Calculated properties

| crystal | symmetry | system | functional | remark | result |
|---|---|---|---|---|---|
| Cu$_{3}$NbSeTe$_{3}$ | R3m, #160 | conduction electrons | HSE06 + SOC | - | Seebeck coefficient α for a doping density of 1e+18/cm³ at 300 K -602 uV/K; Seebeck coefficient α for a doping density of 1e+19/cm³ at 300 K -405 uV/K; Seebeck coefficient α for a doping density of 1e+20/cm³ at 300 K -213 uV/K; Seebeck coefficient α for a doping density of 1e+21/cm³ at 300 K -65 uV/K |
| CuP$_{10}$ | P-1, #2 | conduction electrons | HSE06 + SOC | - | Seebeck coefficient α for a doping density of 1e+18/cm³ at 300 K -542 uV/K; Seebeck coefficient α for a doping density of 1e+19/cm³ at 300 K -345 uV/K; Seebeck coefficient α for a doping density of 1e+20/cm³ at 300 K -159 uV/K; Seebeck coefficient α for a doping density of 1e+21/cm³ at 300 K -31 uV/K |
| stannite CdCu$_{2}$Se$_{4}$Sn | I-42m, #121 | hole carriers | r2SCAN + SOC | The undoped crystal's own electrons and holes change the coefficient by 10 μV/K or more up to 10¹⁹ per cm³ at 300 K, up to 10²⁰ at 600 K and up to 10²⁰ at 900 K, and the second set's often at heavier doping and lower temperature too. Those values, of which some even have their sign reversed, hang on the gap, and on giving electrons and holes the same relaxation time. r2SCAN can close a real gap | Seebeck coefficient α for a doping density of 1e+18/cm³ at 300 K -46 uV/K; Seebeck coefficient α for a doping density of 1e+19/cm³ at 300 K 138 uV/K; Seebeck coefficient α for a doping density of 1e+20/cm³ at 300 K 167 uV/K; Seebeck coefficient α for a doping density of 1e+21/cm³ at 300 K 64 uV/K |
| GeOSe | P2$_{1}$/c, #14 | hole carriers | HSE06 + SOC | - | Seebeck coefficient α for a doping density of 1e+18/cm³ at 300 K 650 uV/K; Seebeck coefficient α for a doping density of 1e+19/cm³ at 300 K 452 uV/K; Seebeck coefficient α for a doping density of 1e+20/cm³ at 300 K 257 uV/K; Seebeck coefficient α for a doping density of 1e+21/cm³ at 300 K 84 uV/K |
| O$_{3}$SeZn | Pnma, #62 | conduction electrons | HSE06 + SOC | - | Seebeck coefficient α for a doping density of 1e+18/cm³ at 300 K -585 uV/K; Seebeck coefficient α for a doping density of 1e+19/cm³ at 300 K -388 uV/K; Seebeck coefficient α for a doping density of 1e+20/cm³ at 300 K -205 uV/K; Seebeck coefficient α for a doping density of 1e+21/cm³ at 300 K -70 uV/K |
| CuPtGaO4 | Imma | electrons | r2SCAN + SOC | The undoped crystal's own electrons and holes change the coefficient by 10 μV/K or more up to 10¹⁹ per cm³ at 600 K and up to 10²⁰ at 900 K, and the second set's often at heavier doping and lower temperature too. Those values hang on the gap, and on giving electrons and holes the same relaxation time. r2SCAN usually makes a gap too narrow. HSE06 gives these bands a gap of 1.43 eV | Seebeck coefficient α for a doping density of 1e+18/cm³ at 300 K -444 uV/K; Seebeck coefficient α for a doping density of 1e+19/cm³ at 300 K -250 uV/K; Seebeck coefficient α for a doping density of 1e+20/cm³ at 300 K -95 uV/K; Seebeck coefficient α for a doping density of 1e+21/cm³ at 300 K -70 uV/K |
| MgHfO3 | R3c | electrons | HSE06 + SOC | - | Seebeck coefficient α for a doping density of 1e+18/cm³ at 300 K -535 uV/K; Seebeck coefficient α for a doping density of 1e+19/cm³ at 300 K -350 uV/K; Seebeck coefficient α for a doping density of 1e+20/cm³ at 300 K -232 uV/K; Seebeck coefficient α for a doping density of 1e+21/cm³ at 300 K -153 uV/K |
| Ag$_{2}$HgSe$_{3}$SiTe | Cm, #8 | conduction electrons | HSE06 + SOC | - | Seebeck coefficient α for a doping density of 1e+18/cm³ at 300 K -241 uV/K; Seebeck coefficient α for a doping density of 1e+19/cm³ at 300 K -86 uV/K; Seebeck coefficient α for a doping density of 1e+20/cm³ at 300 K -37 uV/K |
| AgSnF5 | C2/c | electrons | r2SCAN + SOC | - | Seebeck coefficient α for a doping density of 1e+18/cm³ at 300 K -412 uV/K; Seebeck coefficient α for a doping density of 1e+19/cm³ at 300 K -220 uV/K; Seebeck coefficient α for a doping density of 1e+20/cm³ at 300 K -72 uV/K |
| NbNiTe$_{5}$ | Cmcm, #63 | hole carriers | HSE06 + SOC | - | Seebeck coefficient α for a doping density of 1e+18/cm³ at 300 K 1 uV/K; Seebeck coefficient α for a doping density of 1e+19/cm³ at 300 K 1 uV/K; Seebeck coefficient α for a doping density of 1e+20/cm³ at 300 K 1 uV/K; Seebeck coefficient α for a doping density of 1e+21/cm³ at 300 K -1 uV/K |
| ordered GeSe$_{0.25}$S$_{0.75}$ | Pm, #6 | conduction electrons | r2SCAN + SOC | The undoped crystal's own electrons and holes change the coefficient by 10 μV/K or more up to 10¹⁸ per cm³ at 900 K, and the second set's often at heavier doping and lower temperature too. Those values hang on the gap, and on giving electrons and holes the same relaxation time. r2SCAN usually makes a gap too narrow. HSE06 gives these bands a gap of 1.05 eV | Seebeck coefficient α for a doping density of 1e+18/cm³ at 300 K -470 uV/K; Seebeck coefficient α for a doping density of 1e+19/cm³ at 300 K -273 uV/K; Seebeck coefficient α for a doping density of 1e+20/cm³ at 300 K -88 uV/K; Seebeck coefficient α for a doping density of 1e+21/cm³ at 300 K -38 uV/K |
| Li2CdGeO4 | Pmn21 | holes | r2SCAN + SOC | - | Seebeck coefficient α for a doping density of 1e+18/cm³ at 300 K 740 uV/K; Seebeck coefficient α for a doping density of 1e+19/cm³ at 300 K 542 uV/K; Seebeck coefficient α for a doping density of 1e+20/cm³ at 300 K 346 uV/K; Seebeck coefficient α for a doping density of 1e+21/cm³ at 300 K 169 uV/K |